Simulation summary

Formula & Functional & Remark & Energy barrier for penetration through the sheet from above, measured from the landing site [eV] & ΔE‡ for upward passage through the sheet, relative to the landing site on the lower face [eV] \\
\hline
one strontium atom on free-standing monolayer 1H-TaS$_2$ with oxygen in place of one sulfur of the upper face & r²SCAN+rVV10 on rev-vdW-DF2 geometries & not checked against measurements; noisy, as this method makes the sheet falsely magnetic & 4.35 & 3.74 \\
lone manganese atom on a free-standing one-layer InSe membrane with one missing Se atom in the top face & r²SCAN+rVV10 & not checked against measurements; a trap on the path costs more to leave; from below, a trap on the path costs more to leave; assumes that the spin changes freely; leaving the opening costs more & 0.64 & 0.12 \\
Ta single atom on defective free-standing 1H-MoSe$_2$ monolayer with a four-atom vacancy (1 Mo + 3 neighbouring Se) cut from the upper side & RPBE on r²SCAN+rVV10 geometries & not checked against measurements; a trap on the path costs more to leave; leaving the opening costs more & 0.88 & 1.28 \\
one Cd atom on free-standing monolayer 1T-PtS2 with one S vacancy in the upper face & HSE06+rVV10 on r²SCAN+rVV10 geometries & not checked against measurements; assumes that the spin changes freely & 2.47 & 1.34 \\